DFT results

Calculations on Zr2Cu2Ga3 in Cmcm with r2SCAN meta-GGA yield an E_f of -0.5 eV atom⁻¹.
With r²SCAN+D4, we obtain for Hg3TeSe2 in C2 an E_f of -0.2 eV atom⁻¹.
Calculations on CsHf20HTe8 in Pm (spin polarization neglected) with r²SCAN+rVV10 yield an E_f of -0.5 eV atom⁻¹.
With r²SCAN+U, we obtain for LiMg3NiO5 in Cm an E_f of -2.4 eV atom⁻¹.